DFT results

compound; symmetry; system; method; remark; result; expt.
MgPt2Si; I4/mmm, no. 139; -; DFT-HSE06; -; "electronic density of states near the Fermi level (within about 0.2 eV) 0.484 states/eV per atom; mean carrier speed at the Fermi energy 5.190 10⁵ m/s"; -
WTiO4; Imm2, no. 44; -; optB86b-vdW; -; electronic density of states near the Fermi level (within about 0.2 eV) 0.300 states/eV per atom; -
Sr4ZnMg; P4/mmm, no. 123; -; DFT-r2SCAN; -; electronic density of states near the Fermi level (within about 0.2 eV) 0.911 states/eV per atom; -
MgSc3Ru2; P4/mmm, no. 123; -; DFT-r2SCAN; doubtful; electronic density of states near the Fermi level (within about 0.2 eV) 0.632 states/eV per atom; -
SrTiPd2Al; I-4m2, no. 119; lattice parameters set to SrScPd2Al values; LAK; -; electronic density of states near the Fermi level (within about 0.2 eV) 1.183 states/eV per atom; -
Ru3Pt; Pm-3m; -; DFT-HSE06; -; "electronic density of states near the Fermi level (within about 0.2 eV) 0.741 states/eV per atom; mean carrier speed at the Fermi energy 7.538 10⁵ m/s"; -
Ta2NbWCu2; Cmmm, no. 65; lattice parameters set to Ta2NbWRu2 values; rev-vdW-DF2; -; electronic density of states near the Fermi level (within about 0.2 eV) 0.618 states/eV per atom; -
HfMo2VC4; I4/mmm, no. 139; -; DFT-r2SCAN; -; electronic density of states near the Fermi level (within about 0.2 eV) 0.516 states/eV per atom; -
CaAlLaAg; P4mm; -; WC; doubtful; "electronic density of states near the Fermi level (within about 0.2 eV) 0.668 states/eV per atom; mean carrier speed at the Fermi energy 2.662 10⁵ m/s"; -
TaZrCGe; P-6m2, no. 187; lattice parameters set to HfZrCGe values; DFT-HSE06; -; electronic density of states near the Fermi level (within about 0.2 eV) 0.500 states/eV per atom; -
B2 MnPd; Pm-3m; +3.6% shear strain between [110] and [001]; PBEsol+SOC; not the ground state; "electronic density of states near the Fermi level (within about 0.2 eV) 0.580 states/eV per atom; maximum atom-resolved spin moment 3.915 μ_B; largest orbital moment magnitude on any atom 0.027 μ_B"; unstrained MnPd (P4/mmm): ordered moment 4.4 μB (for Mn, neutron diffraction)
YScCu6; P4/mmm, no. 123; -; optB88-vdW; -; electronic density of states near the Fermi level (within about 0.2 eV) 0.607 states/eV per atom; -